Calculated properties

the TlKCl₄ (001) surface (space group I4₁/a, tetragonal) (slab thickness = 15.1 Å) was studied in HSE12s, where its calculated smallest direct gap equals 4.106 eV.
Within DFT-HSE06, the Zn₃Hg₂S₅ (100) surface (space group Imm2, orthorhombic) (slab thickness = 3.9 Å) is found to have a mean distance to the nearest neighbour of 2.306 Å, a distance between the film's outermost nuclei of 2.382 Å and a shortest distance between two atoms of 2.256 Å.
Within DFT-r2SCAN, a neutral Cᵢ center in Ti₂CGe MAX phase (space group P6₃/mmc, hexagonal) (calculated in a cell of 32 atoms) is found to have a largest shift of a host atom of 0.132 Å.
KCN (space group Pmmn) was studied in PET-OMAD-S (machine-learned potential), where its volume equals 22.1 Å³/atom.
A neutral V(Ru) center (site 2 of 3) in IrRu₇Si₈ (space group Fmmm, orthorhombic) (calculated in a cell of 32 atoms) was studied in DFT-r2SCAN, where its mean outward shift of the defect site's first shell of neighbours equals -0.119 Å and its largest shift of a host atom equals 0.143 Å.
the tetragonal tungsten trioxide (101) surface (space group P4/ncc, tetragonal) (slab thickness = 11.0 Å) was studied in DFT-PBEsol, where its mean distance to the nearest neighbour equals 1.795 Å, its distance between the film's outermost nuclei equals 9.953 Å and its shortest distance between two atoms equals 1.727 Å.
A 2D sheet of ZrHfSe₂Te₂ (space group Pm, monoclinic) (1L) was studied in rVV10, where its formation energy equals -0.93 eV/atom.
The (10-10) surface of Ba2Al (space group P-62m) (22.7 Å film) was studied in DFT (LDA), where its work function equals 0.64 eV.